First-principles data

According to hybrid DFT (HSE06), In on Si's site near the interface of amorphous SiO2 on amorphous InGaZnO4 (0.3 Å into the amorphous SiO2 from interface 2, at a site bonded to 4 O) (remark: one site in one model) has a M<sub>tot</sub> (spin) for charge state +1 of 0.00 Bohr magnetons, an In–O bond length, the shortest bond of the In atom, in charge state +1 of 1.935 Å and an IAO charge of the In atom, charge state +1 of 1.31 e.

According to hybrid DFT (HSE06), a Si vacancy with added 2 H near the interface of nitrided SiO2 on 4H-SiC(11-20) (distance 2.2 Å from interface 1 into 4H-SiC) (remark: one site in one model) has a M<sub>tot</sub> (spin) for charge state +1 of 1 Bohr magnetons and a Hirshfeld spin population of the most spin-polarized atom, C, charge state +1 of 0.59 Bohr magnetons.

According to hybrid DFT (HSE06), interstitial hydrogen close to the interface between Si<sub>3</sub>N<sub>4</sub> and GaN(1-100) (1.3 Å deep in the amorphous Si<sub>3</sub>N<sub>4</sub> measured from interface #2, number of bonds: 1 to N for charge +1 e, 1 to Si for charge -1 e) (remark: one site in one model; the H stays a proton, with its electrons on the stack's own atoms) has a M<sub>tot</sub> (spin) for charge state 0 of 1 Bohr magnetons, a H–N bond length, the shortest bond of the H atom, in charge state 0 of 1.063 Å, an IAO charge of the H atom, charge state 0 of 0.22 e and a Hirshfeld spin population of the most spin-polarized atom, Si, charge state 0 of 0.30 Bohr magnetons.

According to hybrid DFT (HSE06), the V_N + 2F defect close to the interface of Si<sub>3</sub>N<sub>4</sub> on the polar faces of Al<sub>0.25</sub>Ga<sub>0.75</sub>N (1.4 Å deep in Al<sub>0.25</sub>Ga<sub>0.75</sub>N, measured from interface 1, its cation face (0001) adjoining Si<sub>3</sub>N<sub>4</sub>) (remark: one site in one model) has a M<sub>tot</sub> (spin) for charge state +1 of 0.00 Bohr magnetons.

At the hybrid DFT (HSE06) level, near-interfacial O_i defect in an a-Al<sub>2</sub>O<sub>3</sub>/a-In<sub>3</sub>GaZn<sub>2</sub>O<sub>8</sub> stack (1.5 Å deep in the amorphous Al<sub>2</sub>O<sub>3</sub> measured from interface #2, number of bonds: 2 to O for charge +2 e, 2 to Al and 1 to Ga for charge -2 e) (remark: one site in one model) shows a M<sub>tot</sub> (spin) for charge state +2 of 0.00 Bohr magnetons, a nearest-neighbour distance of the O atom (O–O), q = +2 of 1.416 Å and an IAO charge of the O atom, charge state +2 of 0.02 e.